At the PET-OMAD-S (machine-learned potential) level, CsRbS₄Sn₂Sr (Cm) shows a volume per atom of 30 Å³ per atom.